Calculated properties

Compound  Symmetry  System  Method  Remark  Result
cubic V4AlSe8  F-43m, cubic  (001) face, 5.0 Å film  DFT-HSE06  doubtful: it includes the strain energy of another functional's geometry  surface energy 0.07 J/m2
Mg7ScRh2Ag6  I4mm  -  DFT-PBEsol  -  formation energy -0.36 eV/atom
orthorhombic Ga4P2AsSb  P2221, orthorhombic  -  DFT-r2SCAN  -  lattice constant a 5.691 Å; lattice constant b 11.31 Å; lattice constant c 5.676 Å
Ba2CoZnN  P4/mmm  Ir substituting for Co, 1 in 6  DFT (LDA)  -  density of states within about 0.4 eV of the Fermi level 0.634 states/eV per atom
tetragonal CeNi9Si2  I41/amd, tetragonal  -  DFT-PBEsol  -  formation energy -0.51 eV/atom
rhombohedral La2GeI2  R-3m, rhombohedral  2D form, 3 layers  HISS  -  mean electron effective mass 0.27 m_e
BaMgO2  Pnma  (010) surface, 8.7 Å film  DFT-r2SCAN  -  electron affinity 1.17 eV
hexagonal MoIr3  P63/mmc, hexagonal  Ta substitutional on Mo (Ta_Mo), 1 in 6  DFT-HSE06  doubtful: it includes the strain energy of another functional's geometry  substitution energy -1.82 eV
tetragonal Ti3MoFe2  P4/mmm, tetragonal  -  DFT-PBEsol  -  density of states within about 0.4 eV of the Fermi level 0.719 states/eV per atom
trigonal ZrRhAs  P31m, trigonal  neutral As-on-Rh antisite (As_Rh), 27-atom cell  DFT-r2SCAN  -  mean outward shift of the defect site's first shell of neighbours 0.270 Å; largest shift of a host atom 0.350 Å
monoclinic K2HOBr  P21/m, monoclinic  -  WC  -  volume 22.5 Å³/atom
rhombohedral MgV2HfO6  R3, rhombohedral  Sb substitutional on Hf (Sb_Hf), 1 in 4  DFT-r2SCAN  -  lattice constant a 5.163 Å; lattice constant c 13.94 Å; mean distance from the doped site to its 6 nearest neighbours 2.014 Å; change in volume per atom 0.293 %